First-principles data

HSE06 predicts that FrCs3Cl4 (Cmmm) has a bulk modulus of 13 GPa.
PBEsol gives In3V2NiSe6 (#189) (remark: doubtful: the cell and its end members may not have kept one structure) an energy relative to the composition-weighted average of InVSe2 and InNiSe2 in their P-6m2 forms of 66.06 meV per atom.